Calculated properties

r2SCAN predicts that the (1-21) surface of Rb4CuSi2O7 in P-1 (ending in O (out of SiO) over Si (out of SiO) and RbO) has a tensile surface stress averaged over directions of -0.3 N/m.
r2SCAN predicts that Zr3Ga2(100) surface in P4/mbm (terminated by half a plane of Zr, with Ga beneath) has a tensile surface stress averaged over directions of 1.0 N/m.
r2SCAN predicts that scheelite strontium tungstate(101) surface (Sr-terminated, with O beneath) has a tensile surface stress averaged over directions of 0.0 N/m.
r2SCAN predicts that Zr2CO(0001) surface in R-3m (terminated by half a plane of O, with Zr beneath) has a tensile surface stress averaged over directions of 0.8 N/m.
r2SCAN predicts that Al2SiO(101) surface in I-42d (terminated by half a plane of Al, with O beneath) has a tensile surface stress averaged over directions of 1.9 N/m.
r2SCAN predicts that the (001) surface of 6-MnP4 in P-1 (ending in P over P and Mn) has a tensile surface stress averaged over directions of 1.4 N/m.
r2SCAN gives Laves phase U2Fe3Ge(10-11) surface in P63/mmc (terminated by half a plane of Ge, with UFe beneath) a tensile surface stress averaged over directions of 1.6 N/m.
r2SCAN gives GdIn3(110) surface in Pm-3m (terminated by half a plane of In, with GdIn beneath) a tensile surface stress averaged over directions of 0.9 N/m.
r2SCAN gives PuMoB4(100) surface in Pbam (B-terminated, with PuMoB2 beneath) a tensile surface stress averaged over directions of 2.5 N/m.
r2SCAN predicts that the (150) surface of SrSn4 in Cmcm (ending in SrSn over 6 Sn) has a tensile surface stress averaged over directions of 0.4 N/m.
r2SCAN gives YRh3B2(0001) surface in P6/mmm (terminated by half a plane of YB2, with 3 Rh beneath) a tensile surface stress averaged over directions of -2.3 N/m.
r2SCAN predicts that the (001) surface plane of barium tellurate (BaTeO4) in P21/c (O-terminated, with Ba beneath) has a tensile surface stress averaged over directions of 1.1 N/m.
r²SCAN+rVV10 predicts that SrCd2As2(10-11) surface in P-3m1 (Cd-terminated, with As beneath) has a tensile surface stress averaged over directions of 0.4 N/m.
r2SCAN gives the (001) surface of CaAl4 in I4/mmm (ending in half a plane of Ca over Al) a tensile surface stress averaged over directions of 3.1 N/m.
r2SCAN gives CuAl2AsSe2(100) surface in I-4m2 (CuAl2AsSe2-terminated, with CuAl2AsSe2 beneath) a tensile surface stress averaged over directions of 0.8 N/m.
r²SCAN+rVV10 gives FeTaTe3(101) surface in P21/m (Te-terminated, with Te and Ta beneath) a tensile surface stress averaged over directions of 0.2 N/m.